KAlTe2 in I4/mcm, (101) surface, 5.3 Å film by LDA (remark: doubtful: it includes the strain energy of another functional's geometry) -> specific surface energy 0.23 J m⁻²
anatase-type ZrO2 in I41/amd, (110) surface, 7.1 Å film by PBE -> specific surface energy 1.52 J m⁻²; vs observed: ZrO2 (amorphous): mean surface energy 0.7 J/m² (surface enthalpy, derived from experimental data)
ordered AlAs0.2Sb0.8 (11-20) surface in R3m, 4.3 Å film by PET-OMat-S (machine-learned potential) -> specific surface energy 0.45 J m⁻²
CaPbF4 (0 1 0) surface in P21/m, 5.6 Å film by PET-MAD-S 1.6 (machine-learned potential) -> specific surface energy 0.58 J m⁻²
CuPt-ordered Ga0.5Al0.5As (11-20) surface in R3m, 12.1 Å film by PBE (remark: doubtful: it includes the strain energy of another functional's geometry) -> specific surface energy 0.65 J m⁻²
CuAlTe2 (11-20) surface in R-3m, 4.0 Å film by PBE -> specific surface energy 0.01 J m⁻²
AlN (1 1 0) surface in F-43m, 6.2 Å film by RPBE -> specific surface energy 2.02 J m⁻²
TiGeSi (0 0 1) surface in C2/c, 4.4 Å film by PBE -> specific surface energy 1.52 J m⁻²
ordered Hf0.5Zr0.5H2 (0 1 0) surface in C2/m, 5.3 Å film by r2SCAN (remark: doubtful: it includes the strain energy of another functional's geometry) -> specific surface energy 1.93 J m⁻²
SnSi3CGe3 in Cm, (010) surface, 5.7 Å film by PBEsol (remark: doubtful: it includes the strain energy of another functional's geometry) -> specific surface energy 0.92 J m⁻²
CdZnS2 in P3m1, (11-20) surface, 7.9 Å film by r2SCAN -> specific surface energy 0.38 J m⁻²
Ti2SiGe in P21/m, (010) surface, 9.1 Å film by PBEsol -> specific surface energy 1.90 J m⁻²
B1 CsCl (1 1 0) surface, 9.7 Å film by MS2 (remark: doubtful: it includes the strain energy of another functional's geometry) -> specific surface energy 0.20 J m⁻²
Sn2GePb in P3m1, (11-20) surface, 4.6 Å film by LDA (remark: doubtful: it includes the strain energy of another functional's geometry) -> specific surface energy 0.53 J m⁻²
L10 NiPt in P4/mmm, (110) surface, 15.4 Å film by PET-OMat-S (machine-learned potential) -> specific surface energy 2.13 J m⁻²
La4N2Se3 in Pnnm, (100) surface, 10.8 Å film by r2SCAN+SOC (remark: doubtful: it includes the strain energy of another functional's geometry) -> specific surface energy 0.93 J m⁻²
ordered InP0.6As0.4 (11-20) surface in R3m, 6.3 Å film by PET-OMat-S (machine-learned potential) -> specific surface energy 0.54 J m⁻²
MgGeN2 (11-20) surface in P3m1, 4.9 Å film by PET-OMat-S (machine-learned potential) -> specific surface energy 1.24 J m⁻²
W3Ge2Si4 (1 0 0) surface in Fmm2, 9.2 Å film by PBEsol -> specific surface energy 2.31 J m⁻²
ZnSiN2 (11-20) surface in R-3m, 5.6 Å film by LDA (remark: doubtful: it includes the strain energy of another functional's geometry) -> specific surface energy 2.32 J m⁻²
NbW3 (0 1 0) surface in Cmmm, 6.7 Å film by PBE (remark: doubtful: it includes the strain energy of another functional's geometry) -> specific surface energy 3.15 J m⁻²
PtNiSiGe (1 0 0) surface in P21, 10.8 Å film by LDA -> specific surface energy 1.97 J m⁻²
B2 CoFe (1 1 0) surface in Pm-3m, 11.9 Å film by WC (remark: doubtful: it includes the strain energy of another functional's geometry) -> specific surface energy 2.61 J m⁻²
PdNiSi2 (0 1 0) surface in Pmc21, 17.8 Å film by LDA (remark: doubtful: it includes the strain energy of another functional's geometry) -> specific surface energy 2.19 J m⁻²